First-principles data

Formula; System; Theory; Remark; log10 of the reactive sticking coefficient at 300 °C, neglecting site blocking by the layer
reaction Ru(C6H6)(chd)* → Ru(cyclo[CH2CHCHCHCHCH])(C6H6)* + H* on Ru(10-15) precovered with 5.9 NH per nm²; 1.69 nm² cell, chd: 1,3-cyclohexadiene; harmonic transition-state theory on rev-vdW-DF2; "this method missed its lab check on clean surfaces' barriers; the barrier may be far too high, as the path may not begin at the reactant's lowest pose; the layer rearranges into a higher form than its reference, and a lower one may exist; the search may have missed a lower arrangement of the layer; DFT didn't follow the whole path; may be too fast, as any rise to the separated fragments isn't counted"; 0.0